Simulation summary

tetragonal BiKO6RaTe in P4/nmm, #129 / DFT (r2SCAN) / V/N: 15.5 Å3/atom